DFT results

crystal, symmetry, case, method, strain energy per atom [meV per atom], average in-plane stress (tensile positive) [GPa]
RuRh2In3, I4/mmm, +2.25% biaxial strain in the (001) plane, PET-MAD-S 1.6 (machine-learned potential), 12.93, 5.599